Simulation summary

Rh2CuGe (Fm-3m) by SCAN => N(E) within ~0.2 eV of E_F 0.362 states/eV per atom, average v_F 5.531 10⁵ m/s
PbZn5S4Te2 (Cm) by PET-MAD-S 1.6 (machine-learned potential) => formation energy -0.71 eV atom⁻¹
ZnMgKBO3Br2 (R3, rhombohedral) by vdW-DF-cx => formation energy -2.17 eV atom⁻¹
Al3BSb3As (Amm2, orthorhombic) by DFT-LDA => mean atomic volume 24.0 Å3/atom
yttrium oxyselenide (P-3m1, trigonal), ε_[11-20] = -2%, uniaxial by GGA-PBEsol (remark: without LO-TO splitting) => highest Γ-point phonon frequency 456 cm^-1
Heusler InCu2Sc (Fm-3m, cubic), +2% biaxial strain parallel to (001) by DFT-LDA => N(E) within ~0.2 eV of E_F 0.360 states/eV per atom, average v_F 5.881 10⁵ m/s, strain energy 5.164 meV/atom, mean in-plane stress σ_∥ (positive = tensile) 2.574 GPa
La2SnGe (Pm) by LAK => N(E) within ~0.4 eV of E_F 0.678 states/eV per atom
IrRh2Ga3 (P4/mmm) by MS1 => formation energy -0.64 eV atom⁻¹
HgPb2Sn3Te6 (C2/m) by BEEF-vdW (remark: doubtful: it includes the strain energy of another functional's geometry) => formation energy -0.25 eV atom⁻¹
GaTa3C (Cmcm, orthorhombic) by HSE => formation energy -0.62 eV atom⁻¹
ZnPt3Sr2 (R-3m, rhombohedral) by r²SCAN => unit-cell edge length a 5.688 Å, c 12.75 Å, mass density 11.52 g/cm3, mean nearest-neighbour distance 2.831 Å, average bond length from Sr to its 16 closest atoms 3.278 Å
In2BP3 (I-4m2, tetragonal), -1.2% biaxial strain parallel to (001) by GGA-PBEsol => calculated direct gap E_g,dir 0.277 eV